Calculated properties

- CaAg2Se2 [P-3m1]: PET-OMat-S (machine-learned potential) c44 20.84 GPa, ν_H 0.325, polycrystalline longitudinal sound velocity 3.673 km s⁻¹, aggregate shear-wave velocity V_S 1.872 km s⁻¹, Debye temperature from elastic constants 217.8 K